Simulation summary

| Formula | Symmetry | Case | Method | Remark | Result |
|---|---|---|---|---|---|
| tetragonal HgInGa$_{4}$Se$_{8}$ | P$\bar{4}$2m, tetragonal | -1% (001) biaxial strain | DFT-LDA | doubtful: the average over energy may be far from the value at the Fermi level itself, and can even change the other way | N(E) within ~0.4 eV of E$_{F}$ 0.245 states/eV per atom |
| hexagonal BeSe$_{2}$ | P6$_{3}$/mmc, hexagonal | at 2 GPa | rMS-RPBEl | - | volume 18.8 A^3/atom |
| triclinic C$_{15}$H$_{26}$O$_{3}$S | P1, triclinic | at 0.5 GPa | HSE06+D3(BJ) | - | calculated lowest direct band-gap energy E$_{dir}$ 5.820 eV; hole effective mass m$_{h}$* harmonically averaged over directions 4.035 m0 |
| rhombohedral Sn$_{2}$BiNbO$_{6}$ | R3, rhombohedral | uniaxial strain ∥ [11$\bar{2}$0]: +4.5%, transverse dimensions constant | LC-ωPBE | - | calculated lowest direct band-gap energy E$_{dir}$ 8.031 eV |